We ran r²SCAN+rVV10 on the reaction WF6 → WF5* + F* (dissociative adsorption) on bare GaAs(110) (1.35 nm² cell) and found that its length of the new W-As bond in the product is 2.52 Å and its length of the new F-Ga bond in the product is 1.77 Å.